First-principles data

Formula & System & Theory & Remark & Result \\
\hline
amorphous SiO$_2$ surface bearing 4.1 OH groups per nm² & reaction O-H* + HfCp2Me2 → O-Hf(C5H5)2Me* + CH4 (HfCp2Me2 = bis(cyclopentadienyl)dimethylhafnium) at a full inhibitor layer of acetic acid (bound by AcOH + OH* → C2H3O2* + H2O; 3.4 per nm²), less one molecule per cell,, A = 1.45 nm², P = 10 Pa & transition-state theory on optB88-vdW//r2SCAN+rVV10 & not checked against measurements; one patch of a glass that a learned potential made; the slab has a lower form; with estimated vibrations & log10 of the net rate per site in s⁻¹, ignoring competing reactions (150 °C) 2.1; log10 of the net rate per site in s⁻¹, ignoring competing reactions (250 °C) 1.4; log10 of the net rate per site in s⁻¹, ignoring competing reactions (350 °C) 0.9 \\
gaseous CoF & - & ωB97M-V//PBE0-D3(BJ) & spin-contaminated & energy of the quintet relative to the triplet 31.1 kJ/mol \\
AlN(0001) with 0.75 ML NH$_2$ and 0.25 ML NH$_3$ on the surface Al atoms, after the reaction N-H* + MoCl$_5$ → N-MoCl$_4$* + HCl & H2 adsorbed, A = 1.00 nm², P = 10 Pa & transition-state theory on rev-vdW-DF2//r2SCAN+rVV10 & not checked against measurements; the polar slab has an unscreened field; the precursor's own reaction is doubtful & log10 of the equilibrium fractional coverage by the intact molecule, ignoring reactions (250 °C) -7.7 \\
first-formed intermediate in the aqueous reaction of H$_3$PO$_4$ with the GaSb model cluster Ga(OH)$_2$(H$_2$O)-SbH$_2$ that cleaves the gallium–antimony bond & 3 further explicit waters, etchant at 1 mol/L, a path on which the metal first binds the new group; at this point: with the bond whole and a new group other than water on the metal & ωB97M-V/SMD//B3LYP-D4 & - & Ga-Sb Wiberg bond order (bond to the leaving group) 1.03; intrinsic atomic orbital charge on the central Ga 0.96 e; intrinsic atomic orbital charge on the leaving Sb 0.19 e \\
CH$_3$NH$_2$/Cu(111) & - & optB88-vdW//rev-vdW-DF2 & the same calculation in rev-vdW-DF2 missed its lab check on binding energies & harmonic free energy of adsorption at 10 Pa (200 °C) 0.36 eV; harmonic free energy of adsorption at 10 Pa (300 °C) 0.60 eV; harmonic free energy of adsorption at 10 Pa (400 °C) 0.83 eV \\
*Mo(OH)N + *H → *MoN + *H$_2$O over Mo/N-terminated β-phase Mo$_2$N(001) & - & RPBE//rev-vdW-DF2 & this method puts whole depositions too far uphill & reaction energy (each species adsorbed separately) 1.59 eV \\
amorphous InGaZnO4 of low density (4.75 g/cm³) & In atom (neighbours O at 2.07, 2.08, 2.10, 2.17 and 2.24 Å; nearest metal Ga at 2.92 Å; 2.35 Å from the defect) at an O vacancy (charge +1; the missing O was bonded to 3 In; nearest metals In at 2.0 Å, In at 2.2 Å, In at 2.3 Å, Ga at 3.3 Å and Ga at 3.7 Å) & r²SCAN & a learned potential made the glass; this form is never the stable one in HSE06 & net s spin on the atom (in its PAW sphere) 0.009 electrons; net p spin on the atom (in its PAW sphere) 0.003 electrons; net d spin on the atom (in its PAW sphere) 0.003 electrons \\
wurtzite ZnO co-doped with Na (16.7% of cation sites) and Ga (16.7% of cation sites) & no applied stress, one SQS realization with cell contents Zn$_{32}$Na$_8$Ga$_8$O$_{48}$, uniformly poled (one domain) & LDA & not checked against measurements; the gap is narrow, which makes responses unsure & piezoelectric constant e33 1.20 C/m²; piezoelectric constant e31 -0.58 C/m²; piezoelectric constant e15 -0.47 C/m²; piezoelectric constant e31,f of a clamped film -1.24 C/m² \\
dissociation of adsorbed SiHOH into adsorbed OH and adsorbed SiH on the Ru/Si-terminated (110) surface of CsCl-type RuSi & - & optB88-vdW//rev-vdW-DF2 & not checked against measurements & reaction energy (each species adsorbed separately) 0.65 eV \\
unsupported (100) nanosheet comprising 6 cationic layers of m-ZrO$_2$ (P21/c) & exchange of one O for 2 F on both faces, 1 per face per 28 Å² cell & HSE06 on r2SCAN+rVV10 geometries & this method missed its lab check; the k-mesh can miss a band edge & ionisation energy (from the bulk band edge, mean of both faces) 9.77 eV \\
N$_2$O adsorbed on fluorinated rutile TiO$_2$(110) with 5.2 terminal and 5.2 bridging F per nm² & molecular adsorption, coverage 0.87 nm⁻² & HSE06-D3//r2SCAN+rVV10 & not checked against measurements; depends on the slab's thickness; the surface is metastable, as it has a lower form & adsorption energy (negative if bound) -0.22 eV \\
missing germanium atom near the interface of pseudomorphic Si$_{0.75}$Ge$_{0.25}$ on Si(001) & interface 1, 2.1 Å into Si$_{0.75}$Ge$_{0.25}$, 4×Si coordination & HSE & one site in one model; this method missed its lab check & isotropic Si-29 hyperfine coupling of the atom with the most spin (charge state -1) -295.4 MHz \\